Computed values

compound  space group  case  method  remark  result
α-cristobalite SiO₂(101) slab bearing 4.9 single silanols (≡Si-OH) per square nanometer of surface  -  band of the bend of OH bonded to Si (mixed with the Si-O stretch of OH bonded to Si; motion of the slab's own bonds; the higher in wavenumber of 2 such; one mode per cell) at the reacting site after the step O-HfCl3* + iPrOH → O-HfCl2(OiPr)* + HCl (earlier: HfCl4 binds at O-H and loses Cl as HCl), cell area 1.6 nm²  DFT (PBEsol)  such values missed their lab check in r2SCAN+rVV10; another conformer than in r2SCAN+rVV10; the product may have lower forms  ν̃_harm 968 1/cm
gas-phase dissociative ionization e⁻ + TiPh(OMe)3 → Ti(OMe)3 + Ph⁺ + 2 e⁻  -  -  PBE0-D3(BJ)//ωB97X-D3(BJ)  not checked against measurements  reaction threshold energy from thermochemistry at 0 K 11.02 eV
reaction Mo(cyclo[CCHCHCHCHCH])(C6H6)* → Mo(C6H6)* + cyclo[CCHCHCHCHCH]* on Mo/Si-terminated tetragonal MoSi2(110)  -  -  rev-vdW-DF2  this method puts whole depositions too far uphill  energy change of the surface reaction, each species adsorbed on its own 0.03 eV
IrAl  Pm-3m  Mg migration by the vacancy mechanism, on Al's site, paired with a vacancy of Al  optB86b-vdW on r2SCAN geometries  not checked against measurements  solute–vacancy binding energy (positive = attractive) -0.12 eV